Calculated properties

Calculations on the reaction [Ga(H$_2$O)$_6$]³⁺ + C$_7$H$_5$N$_2$⁻ ⇌ [Ga(C$_7$H$_6$N$_2$)(OH)(H$_2$O)$_4$]²⁺ + H$_2$O in aqueous solution (ligand, in any protonation state: benzimidazole) with PBE0-D3(BJ)/SMD//B3LYP-D4 with no outer waters (remark: the same calculation in ωB97M-V/SMD missed its lab check; the method's mean absolute error on like measurements is 10.0 log units) yield a binding constant expressed as log10 K at 25 °C of 24.4.
Calculations on the formation of [Mn(H$_3$SiO$_4$)$_2$(H$_2$O)$_4$] from [Mn(H$_3$SiO$_4$)(H$_2$O)$_5$]⁺ and H$_3$SiO$_4$⁻ in aqueous solution with loss of H$_2$O (ligand, in any protonation state: silicate) with LC-ωPBE-D3(BJ)/SMD//B3LYP-D4 with no outer waters (remark: the same calculation in ωB97M-V/SMD missed its lab check; the method's mean absolute error on like measurements is 10.4 log units) yield a binding constant expressed as log10 K at 25 °C of 9.2.
Calculations on the aqueous equilibrium [Ir(H2O)6]³⁺ + C6H4N3⁻ ⇌ [Ir(C6H5N3)(OH)(H2O)4]²⁺ + H2O (ligand, in any protonation state: benzotriazole) with r2SCAN-D4/SMD//B3LYP-D4 with 12 explicit outer waters (remark: the same calculation in ωB97M-V/SMD missed its lab check; the method's mean absolute error on like measurements is 2.9 log units) yield a binding constant expressed as log10 K at 25 °C of 16.0.
Calculations on [Rh(H$_2$O)$_6$]³⁺(aq) + C$_3$H$_4$N$_2$(aq) ⇌ [Rh(C$_3$H$_4$N$_2$)(H$_2$O)$_5$]³⁺(aq) + H$_2$O (ligand, in any protonation state: pyrazole) with ωB97M-V/SMD//B3LYP-D4 with 12 explicit outer waters plus a DLPNO-CCSD(T) correction found without them (remark: the same calculation in ωB97M-V/SMD missed its lab check; the method's mean absolute error on like measurements is 2.3 log units) yield a binding constant expressed as log10 K at 25 °C of 12.1.
Calculations on [Ir(H$_2$O)$_6$]³⁺(aq) + C$_3$H$_4$N$_2$(aq) ⇌ [Ir(C$_3$H$_4$N$_2$)(H$_2$O)$_5$]³⁺(aq) + H$_2$O (ligand, in any protonation state: imidazole) with DLPNO-CCSD(T)/CBS//B3LYP-D4 plus ωB97M-V/SMD solvation with no outer waters (remark: the same calculation in ωB97M-V/SMD missed its lab check; the method's mean absolute error on like measurements is 9.5 log units) yield a binding constant expressed as log10 K at 25 °C of 16.0.
With ωB97M-V/C-PCM//B3LYP-D4 with no outer waters, we obtain for the aqueous-phase ligand exchange [Ag(C$_3$H$_4$N$_2$)(OH)] + C$_3$H$_3$N$_2$⁻ ⇌ [Ag(C$_3$H$_3$N$_2$)$_2$]⁻ + H$_2$O (ligand, in any protonation state: pyrazole) (remark: the same calculation in ωB97M-V/SMD missed its lab check) a binding constant expressed as log10 K at 25 °C of 12.2.
With PBE0-D3(BJ)/SMD//B3LYP-D4 with no outer waters, we obtain for the aqueous-phase conversion of [Mo(H$_2$O)$_6$]³⁺ to [Mo(C$_6$H$_4$O$_2$)(H$_2$O)$_4$]⁺ by uptake of C$_6$H$_4$O$_2$²⁻ and loss of 2 H$_2$O (ligand, in any protonation state: catecholate) (remark: the same calculation in ωB97M-V/SMD missed its lab check; the method's mean absolute error on like measurements is 10.0 log units; a structure keeps a stray imaginary mode) a binding constant expressed as log10 K at 25 °C of 41.7.
With r2SCAN-D4/SMD//B3LYP-D4 with 12 explicit outer waters, we obtain for inner-sphere complex formation in water ([Co(H$_2$O)$_6$]³⁺ + Br⁻ ⇌ [CoBr(H$_2$O)$_5$]²⁺ + H$_2$O) (remark: the same calculation in ωB97M-V/SMD missed its lab check; the method's mean absolute error on like measurements is 2.9 log units; a species may have a lower form) a binding constant expressed as log10 K at 25 °C of -0.1.
With ωB97M-V/C-PCM//B3LYP-D4 with no outer waters, we obtain for the formation of [Fe(CN)$_3$(H$_2$O)$_3$] from [Fe(CN)$_2$(H$_2$O)$_4$]⁺ and CN⁻ in aqueous solution with loss of H$_2$O (ligand, in any protonation state: cyanide) (remark: the same calculation in ωB97M-V/SMD missed its lab check) a binding constant expressed as log10 K at 25 °C of 18.7.
Calculations on [Bi(NH$_2$OH)(H$_2$O)$_7$]³⁺(aq) + NH$_2$OH(aq) ⇌ [Bi(NH$_2$OH)$_2$(H$_2$O)$_6$]³⁺(aq) + H$_2$O (ligand, in any protonation state: hydroxylamine) with r2SCAN-D4/SMD//B3LYP-D4 with 12 explicit outer waters (remark: the same calculation in ωB97M-V/SMD missed its lab check; the method's mean absolute error on like measurements is 2.9 log units) yield a binding constant expressed as log10 K at 25 °C of 2.6.
With ωB97M-V/SMD//B3LYP-D4 with 12 explicit outer waters, we obtain for the reaction of [Ba(H$_2$O)$_9$]²⁺ with HPO$_4$²⁻ in water to give [Ba(HPO$_4$)(H$_2$O)$_7$] and 2 H$_2$O (ligand, in any protonation state: phosphate) (remark: this method missed its lab check; the method's mean absolute error on like measurements is 2.5 log units) a binding constant expressed as log10 K at 25 °C of -2.8 and a ΔG° of reaction at 25 °C of 16.3 kJ mol⁻¹.
Calculations on the reaction [Ti(H$_2$O)$_6$]³⁺ + C$_2$H$_3$O$_2$⁻ ⇌ [Ti(C$_2$H$_3$O$_2$)(H$_2$O)$_5$]²⁺ + H$_2$O in aqueous solution (ligand, in any protonation state: acetate) with ωB97M-V/SMD//B3LYP-D4 with no outer waters (remark: this method missed its lab check; the method's mean absolute error on like measurements is 9.3 log units) yield a binding constant expressed as log10 K at 25 °C of 14.6 and a ΔG° of reaction at 25 °C of -83.4 kJ mol⁻¹.
With r2SCAN-D4/SMD//B3LYP-D4 with no outer waters, we obtain for ligand substitution in water ([Bi(C$_6$H$_4$O$_2$)(H$_2$O)$_3$]⁺ + C$_6$H$_4$O$_2$²⁻ ⇄ [Bi(C$_6$H$_4$O$_2$)$_2$]⁻ + 3 H$_2$O) (ligand, in any protonation state: catecholate) (remark: the same calculation in ωB97M-V/SMD missed its lab check; the method's mean absolute error on like measurements is 10.1 log units) a binding constant expressed as log10 K at 25 °C of 31.2.
With LC-ωPBE-D3(BJ)/SMD//B3LYP-D4 with no outer waters, we obtain for ligand substitution in water ([Co(C$_3$H$_2$O$_4$)(H$_2$O)$_4$]⁺ + C$_3$H$_2$O$_4$²⁻ ⇄ [Co(C$_3$H$_2$O$_4$)$_2$(H$_2$O)$_2$]⁻ + 2 H$_2$O) (ligand, in any protonation state: malonate) (remark: the same calculation in ωB97M-V/SMD missed its lab check; the method's mean absolute error on like measurements is 10.4 log units) a binding constant expressed as log10 K at 25 °C of 22.3.
Calculations on the aqueous equilibrium [Sn(C2H3O2)(H2O)3]⁺ + C2H3O2⁻ ⇌ [Sn(C2H3O2)2(H2O)2] + H2O (ligand, in any protonation state: acetate) with ωB97M-V/SMD//B3LYP-D4 with 12 explicit outer waters (remark: this method missed its lab check; the method's mean absolute error on like measurements is 2.5 log units) yield a binding constant expressed as log10 K at 25 °C of 3.5 and a ΔG° of reaction at 25 °C of -19.9 kJ mol⁻¹.
Calculations on the aqueous equilibrium [Pd(NO3)(H2O)3]⁺ + NO3⁻ ⇌ [Pd(NO3)2(H2O)2] + H2O (ligand, in any protonation state: nitrate) with LC-ωPBE-D3(BJ)/SMD//B3LYP-D4 with no outer waters (remark: the same calculation in ωB97M-V/SMD missed its lab check; the method's mean absolute error on like measurements is 10.4 log units) yield a binding constant expressed as log10 K at 25 °C of 1.5.